First-principles data

Crystal & Space group & Case & Theory & ⟨v$_F$⟩ [×10⁵ m/s] \\
\hline
CaCu9Cd2 & P4/mbm & r2SCAN structure & GGA-PBEsol & 7.08 \\